optB88-vdW//rev-vdW-DF2 gives the reaction Hf(N(CH3)2)(NH3)(Cp)* → Hf(HN(CH3)2)(NH2)(Cp)* on Hf/N-terminated HfN(100) (remark: this method puts whole depositions too far uphill) a reaction energy (each species adsorbed separately) of -0.18 eV. DFT-r2SCAN predicts that an In atom (bonded to 6 O; to 5 O without the defect; 2.92 Å from the defect) at interstitial H (charge +1; as a hydroxyl; nearest metals Zn at 2.3 Å, Zn at 2.4 Å, In at 2.7 Å, Zn at 2.9 Å and In at 2.9 Å) in amorphous indium zinc oxide with an atomic In:Zn ratio of 2:1 (remark: such values missed their lab check, which had only other elements; a learned potential made the glass) has a quadrupole coupling C_Q of ¹¹⁵In of -168 MHz and a field-gradient asymmetry η of 0.67. r2SCAN+rVV10 gives intralayer interstitial Cu in free-standing monolayer MoSe$_2$ (2H phase) (remark: the same atoms are lower as another defect; not checked against measurements) a formation energy when neutral (from fcc Cu) of 4.84 eV. r2SCAN-D4//ωB97X-D3(BJ) gives the product complex of the gas-phase silylation Ru(acac)2(CO)2 + SiH2Cl2 → Ru(SiHCl2)(acac)(CO)2 + Hacac (singlet; Hacac: acetylacetone (enol), acac: acetylacetonate) (remark: not checked against measurements) an enthalpy at 298 K relative to the separated reactants of -74.8 kJ/mol. r2SCAN+rVV10//rev-vdW-DF2 gives HI/Rh(111) (methylcyclopentadienyl precoverage 1.9 nm⁻²) (cell cross-section 1.57 nm^2) (remark: the same calculation in rev-vdW-DF2 missed its lab check on clean surfaces; a bond is so stretched that an adsorbate may be little more than its pieces; includes a transfer of charge that depends on the cell, and is probably overstated; an adsorbed state may be short-lived; the slab's lower magnetic state isn't used; the clean surface's cell may differ in width) a change in adsorption energy from the clean surface (positive if weaker) of 0.03 eV. HISS predicts that a Si vacancy with added 3 H near the interface of SiO2 on 4H-SiC(11-20) (2.3 Å into the 4H-SiC from interface 1) (remark: one site in one model; not checked against measurements) has a binding energy (positive if bound) relative to 3 free H atoms (Fermi level at the CBM of 4H-SiC) of 11.71 eV. r2SCAN+rVV10 predicts that the etch step (*O)2SiF2 + CF4(g) → (*O)SiF3 + *OCF3 (CF4 breaking the Si-O back bond; once the site has reacted with 1 HF) on amorphous SiO2 with 4.1 F per nm² (at the Si that starts bonded to F at 1.56, F at 1.57, O at 1.60 and O at 1.60 Å, whose 1.60 Å bond breaks, 1.45 nm² cell) (remark: this method missed its lab check on barriers; one patch of a glass that a learned potential made; one site of one small amorphous model; the surface is metastable, as it has a lower form) has an activation barrier (from the adsorbed state) of 3.10 eV, a transition-state energy (relative to the separated reactants) of 2.78 eV, a reverse barrier of 3.14 eV and an overall barrier (largest rise from any state to a later one) of 3.10 eV. LAK ΔSCF on r2SCAN geometries gives an O atom (of a hydroxyl; neighbours Ga at 2.05 Å (which has 3 O), Zn at 2.08 Å (4 O), Ga at 2.15 Å (5 O); H at 0.967 Å; 0.97 Å from the defect) at interstitial H (charge -1; as a hydroxyl; nearest metals Ga at 2.5 Å, Ga at 2.6 Å, Zn at 2.6 Å, Zn at 2.9 Å and Zn at 3.4 Å) in amorphous gallium zinc oxide with an atomic Ga:Zn ratio of 1:1 (remark: a learned potential made the glass; metals trap two of the electrons; includes a lasting rearrangement of the glass; without the cell's charged background, about 0.2 eV higher per unit of positive charge) a core-level O 1s binding-energy shift (relative to its element's mean in the defect-free film) of 1.35 eV. RPBE//r2SCAN+rVV10 gives the reaction Si3H8(g) → SiH(SiH3)2* + H* (dissociative adsorption) at the two atoms of one dimer (bare Ge and bare Ge) on otherwise Cl-covered Ge(001)-2×1 (2.56 nm² cell) (remark: r2SCAN+rVV10 missed its lab check on barriers) an activation barrier (from the adsorbed state) of 0.46 eV, a transition-state energy (relative to the separated reactants) of 0.69 eV, a reverse barrier of 1.16 eV and an overall barrier (largest rise from any state to a later one) of 0.69 eV. r2SCAN+rVV10 predicts that an isolated Au adatom on strained Ni(111) (in-plane ε$_{xx}$ = ε$_{yy}$ = −1.5%) (remark: this method missed its lab check on metal adatoms) has an adsorption energy from the free atom (negative if bound) of -3.539 eV. rev-vdW-DF2 predicts that Al(CH$_3$CH(CH$_2$)CH$_3$)2Cp on the Al-terminated NiAl(100) surface (remark: this method missed its lab check; a bond is so stretched that an adsorbate may be little more than its pieces; an adsorbate's ring lies on the surface, and has nearly left its metal) has a formation energy (against Al(CH3CH(CH2)CH3)2Cp(g)) of -2.94 eV and a formation energy (against Al(s), CH4(g) and H2(g)) of 7.95 eV. r2SCAN molecular dynamics gives one impact of a neutral 25 eV F atom on Si(100)-(2×1), with one F on each dimer atom (incident along the normal, aimed at a point 0.1 Å from the highest Si atom, on a line that passes 0.59 Å from F 1.5 Å above the top and 0.10 Å from Si at the top, slab at 0 K, depths below the host's highest atom, negative above it) (remark: one trajectory, not a mean) a distance from the projectile to its nearest atom (at 24.9 fs) of 1.88 Å, a distance from the projectile to its nearest atom (at 30.9 fs) of 1.54 Å, a distance from the projectile to its nearest atom (at 85 fs) of 1.75 Å, a distance from the projectile to its nearest atom (at 160 fs) of 1.70 Å, a distance from the projectile to its nearest atom (at 329.3 fs) of 1.69 Å and a distance from the projectile to its nearest atom (at 445.1 fs) of 1.57 Å. DFT-r2SCAN predicts that a Ga atom (bonded to 4 O; 2.44 Å from the defect) at interstitial H (charge -1; as a hydroxyl; nearest metals Ga at 2.4 Å, In at 2.7 Å, Ga at 3.0 Å, Ga at 3.3 Å and Ga at 3.4 Å) in amorphous mixed oxide of indium, gallium and zinc in the atomic proportions 1:4:1 (remark: such values missed their lab check; a learned potential made the glass; metals trap two of the electrons, and in HSE06 such forms are almost never as stable as charge +1; includes a lasting rearrangement of the glass; the sign means little, as η is near 1) has a quadrupole coupling C_Q of ⁷¹Ga of 13.6 MHz and a field-gradient asymmetry η of 0.97. PBE0-D3(BJ)//ωB97X-D3(BJ) gives the gas-phase dissociative electron attachment e⁻ + Hf(OMe)4(OMe2) → Hf(OMe)3(OMe2)⁻ (as loosely held pieces) + OCH3 (remark: not checked against measurements) a thermochemical threshold energy at 0 K of 4.76 eV. r2SCAN+rVV10 predicts that the band of the Hf-O stretch of OH bonded to two Hf (mixed with the Hf-F stretch of F bonded to Hf and W; the higher in wavenumber of 2 such; one mode per cell) at the reacting site after the step O-H* + WF6 → O-WF5* + HF on hydroxylated m-HfO$_2$($\bar{1}$11) with 2.3 terminal and 2.3 bridging OH groups per nm² (supercell cross-section 1.3 nm²) (remark: other bonds also changed, which the equation doesn't show; the product may have lower forms; less sure, as it couples to atoms that were held) has a share of the named motion in the band of 69 %. HISS gives interstitial O in monoclinic ZrO2 (P21/c) (net spin 1 μB at charge +1 and 0 μB at charge 0) (remark: one charge is never the lowest (negative U); such values missed their lab check) a relaxation energy (charge +1, from the geometry of charge 0) of 1.60 eV and a relaxation energy (charge 0, from the geometry of charge +1) of 1.90 eV.